According to DFT-HSE06, Al substituting for Ge in Sr3GeO5 [P-43m] (1 in 4) has a computed largest eigenvalue gap in the neighborhood of the Fermi level of 3.788 eV, a computed ε(lowest unoccupied) − ε(highest occupied) of 0.000 eV, a total magnetic moment per cell of 1 μ_B and a max. atomic spin moment ms of 0.203 μ_B.
According to DFT-r2SCAN, monoclinic Al1 Na1 Se2 [C2/m] has a ΔHf of -1.20 eV per atom.
According to DFT-r2SCAN, the neutral silver vacancy (next to 5 Ag and 7 Cu) in triclinic Ag3 Cu4 [P1] (simulation box of 35 atoms) has a DOS near EF (about ±0.4 eV) of 0.285 states/eV per atom.
At the HSEsol level, a neutral Hg vacancy in HgP2 [P-3m1] (27-atom cell) shows a DOS near EF (about ±0.4 eV) of 0.017 states/eV per atom.
At the HSE12 level, the neutral bismuth vacancy in a sheet of Bi2 S3 Sb2 Te3 (simulation box of 20 atoms) shows a computed largest eigenvalue gap in the neighborhood of the Fermi level of 0.915 eV and a computed ε(lowest unoccupied) − ε(highest occupied) of 0.000 eV.
According to DFT-PBEsol, a scandium-on-iron substitution in cubic Co2 Fe1 Ga1 [Fm-3m] (1 in every 8 substituted) has a substitutional energy of -0.64 eV.
At the DFT-r2SCAN level, a (0001)-cut slab of Ag3 Ga2 (about 11 Å thick, with indium in place of the outermost gallium) (remark: doubtful: this method may have relaxed the cell to another structure than the given one) shows a work function φ of 4.25 eV.
According to AM05, rhombohedral Bi1 Te1 Y2(11-20) surface [R-3m] (4.4 Å thin film) (remark: doubtful) has a DOS near EF (about ±0.2 eV) of 0.693 states/eV per atom.